RPBE//rev-vdW-DF2 gives the reaction CH3C(CH)C(CH2)CH2* + O* → CH3C(C)C(CH2)CH2* + OH* on Ru(10-15) (remark: not checked against measurements) a reaction energy with each species adsorbed separately of -0.16 eV.
r2SCAN+rVV10//rev-vdW-DF2 gives the surface reaction BHF_ads → BH_ads + F_ads on single-crystal Mo(321) (remark: not checked against measurements) a reaction energy with each species adsorbed separately of -0.94 eV.
r2SCAN+rVV10 gives the etch step (*O)2Si(CH3)2 + HF(g) → (*O)2SiF(CH3) + CH4(g) (HF replacing CH3) on a-SiO2 (4.1 Si-CH3/nm²) (site: Si, initial bonds: O 1.64 Å, O 1.65 Å, C 1.84 Å, C 1.85 Å, bond broken: 1.84 Å, cell area: 1.45 nm²) (remark: not checked against measurements; may include the release of crowding strain; one patch of a glass that a learned potential made; one site of one small amorphous model) a reaction energy ΔEr (free reactants → free products) of -2.34 eV, a reaction energy from separated reactants to adsorbed products of -2.42 eV and a desorption energy E_des of the volatile product of 0.08 eV.